Computed values

An isolated sheet of Bi2Sb4Se3Te6 (space group #12) (layer number N = 1) was studied in PBEsol+D3(BJ), where its E_vac − E_CBM equals 4.19 eV.

An isolated sheet of bismuth(III) iodide (BiI3) (space group #162) (thickness of 2 layers) was studied in optB86b-vdW, where its E_vac − E_CBM equals 4.15 eV.

A sheet of Sn2SSe3 (space group P21/m) (2 layers) was studied in PBE0@PBE, where its E_vac − E_CBM equals 4.69 eV.

Within HSE06@PBE, the (100) surface of Ga3P2As (space group #44) (t_film = 3.9 Å) is found to have an E_vac − E_CBM of 3.45 eV.

A sheet of SnZrO4 was studied in HSE, where its E_vac − E_CBM equals 4.84 eV.

The (110) surface of zinc-blende SiGe (space group F-43m) (5.9 Å film, hydrogen-capped) was studied in GGA-PBE, where its E_vac − E_CBM equals 3.13 eV.

Within r2SCAN+D3(BJ), an isolated sheet of Sb2SeTe2 (space group #160) (layer number N = 1) (remark: doubtful) is found to have an E_vac − E_CBM of 4.09 eV.

An isolated sheet of SnGePI was studied in r²SCAN, where its E_vac − E_CBM equals 4.13 eV.

Within GGA-PBE, the (11-20) surface of InAlZnO4 (space group R3m) (6.6 Å film) is found to have an E_vac − E_CBM of 4.49 eV.

The (001) surface of rock-salt MgS (space group Fm-3m) (10.4 Å film) was studied in RPBE+D3, where its E_vac − E_CBM equals 2.38 eV.

An isolated sheet of SnBiSbTe4 (space group #160) (thickness of 2 layers) was studied in r2SCAN+rVV10 (remark: doubtful), where its E_vac − E_CBM equals 4.26 eV.

Within PBEsol+D3(BJ), the (100) surface of SnSiO4 (space group #31) (t_film = 7.4 Å) is found to have an E_vac − E_CBM of 5.90 eV.

Within r²SCAN, the (11-20) surface of BeZn2S2Se (space group #156) (t_film = 5.6 Å) is found to have an E_vac − E_CBM of 3.58 eV.

An isolated sheet of SnPtSeS3 was studied in DFT-LDA, where its E_vac − E_CBM equals 5.00 eV.

Within GGA-PBE, the (110) surface of Li3PS2Se2 (space group #42) (t_film = 5.8 Å) is found to have an E_vac − E_CBM of 3.18 eV.

Within r²SCAN, an isolated sheet of AgP2BiS6 (remark: doubtful) is found to have an E_vac − E_CBM of 4.14 eV.

Within GGA-PBEsol, the (010) surface of tantalum(V) oxide (Ta2O5) (space group #59) (t_film = 13.0 Å) is found to have an E_vac − E_CBM of 4.75 eV. As measured, Ta2O5 (phase not stated) has an electron affinity of 3.2 eV.

A sheet of InGaSe2 (space group P63mc) (2 layers) was studied in PBE+D3 (remark: doubtful), where its E_vac − E_CBM equals 4.35 eV.

Within GGA-PBE, the (001) surface of Ga2Al2GeO8 (space group #12) (t_film = 15.2 Å) is found to have an E_vac − E_CBM of 5.23 eV.

Within PBEsol+D3(BJ), an isolated sheet of CdMgCl4 (space group #12) (thickness of 3 layers) is found to have an E_vac − E_CBM of 3.88 eV.

Within WC, the (11-20) surface of CdZnS2 (space group R3m) (4.0 Å film) is found to have an E_vac − E_CBM of 3.33 eV.

Within HSE06@PBE, the (001) surface of rock salt yttrium(III) nitride (t_film = 17.2 Å) is found to have an E_vac − E_CBM of 2.63 eV.

Within r2SCAN+D3(BJ), an isolated sheet of Ge2AsP (space group #8) (thickness of 2 layers) (remark: doubtful) is found to have an E_vac − E_CBM of 4.05 eV.

The (11-20) surface of GaAlN2 (space group P3m1) (6.3 Å film) was studied in DFT-LDA, where its E_vac − E_CBM equals 3.87 eV.